DFT results

Compound & Space group & Case & Theory & Result \\
\hline
Ni$_{4}$Au$_{2}$Si$_{7}$ (40-1) & #12 & no spin & r2SCAN & surface energy 1.35 J/m2 \\
NbPtGe & #62 & neutral missing Nb atom (V$_{\mathrm{Nb}}$), Nb-rich & PBEsol & formation energy 1.01 eV \\